First-principles data

[PET-OMat-S (machine-learned potential)] IrPd5 intermetallic (#38): elastic Debye temperature = 267.0 K
[PET-OMat-S+D3(BJ) (machine-learned potential)] Na2ScSbS4 (P2/m): elastic Debye temperature = 393.5 K
[DFT-PBEsol] TlYSeTe (#187): elastic Debye temperature = 190.8 K
[DFT-HSE06] Sc3AsS2 (#12): elastic Debye temperature = 486.8 K
[MACE-MPA-0 (machine-learned potential)] FeNi5W2 intermetallic (#139): elastic Debye temperature = 393.5 K
[MACE-MPA-0 (machine-learned potential)] Hg5Se2Te3 (Imm2): elastic Debye temperature = 140.7 K
[SevenNet-l3i5 (machine-learned potential)] ordered ZnSe0.5S0.25Te0.25 (#121): elastic Debye temperature = 240.0 K
[DFT-PBEsol] Hf2Ga2Al intermetallic (#43): elastic Debye temperature = 353.3 K
[DFT-PBEsol] LaCuRuGe2 (F222): elastic Debye temperature = 286.9 K
[PET-OMat-S (machine-learned potential)] Ni8InAu3Zn4 intermetallic (#71): elastic Debye temperature = 293.1 K
[DFT-PBEsol] BaSiTe3 (#2): elastic Debye temperature = 134.9 K
[PET-OMAD-S (machine-learned potential)] CsCuCdS2 (cesium copper cadmium sulfide) (#67): elastic Debye temperature = 143.6 K
[DFT-PBEsol] WGaSe4 (tungsten gallium selenide) (#12): elastic Debye temperature = 233.5 K
[DFT-HSE06] ordered AgAlTe0.5Se1.5 (#42): elastic Debye temperature = 216.2 K
[DFT-PBEsol] Cs2CuAuI6 (cesium copper gold iodide) (#139): elastic Debye temperature = 104.9 K
[MACE-MPA-0 (machine-learned potential)] CuRe2Co3Si3 (copper rhenium cobalt silicide) (#38) (remark: doubtful: it relaxed to a cell whose proportions differ from the given one's by over 8%): elastic Debye temperature = 392.1 K
[DFT-r2SCAN] ordered TiAuAl0.75In0.25 (#44): elastic Debye temperature = 316.8 K
[EAM (force field)] Ni4Au2Cu3 (C2/m): elastic Debye temperature = 256.0 K
[PET-OMat-S (machine-learned potential)] Pd3NiGe8 (C2): elastic Debye temperature = 248.5 K
[DFT-HSE06] AlCaGeO4F (#15): elastic Debye temperature = 602.3 K
[MACE-MPA-0 (machine-learned potential)] ordered Cd0.4Hg0.4Zn0.2Se (#8): elastic Debye temperature = 165.4 K
[DFT-r2SCAN] PbBa2Br3I3 (#189): elastic Debye temperature = 158.2 K
[DFT-PBEsol] BaRhO6I (P312): elastic Debye temperature = 354.6 K
[DFT-PBEsol] TiNi5 intermetallic (#65): elastic Debye temperature = 493.4 K